| crystal | symmetry | case | functional | remark | atomic volume [A^3/atom] |
|---|---|---|---|---|---|
| KMgCuS₂ | P2/c | under an applied pressure of 1.5 GPa | PET-OMat-S+D3(BJ) (machine-learned potential) | doubtful | 21 |
| Ta₄Cr | R3̄m | - | hybrid DFT (HSE06) | - | 17 |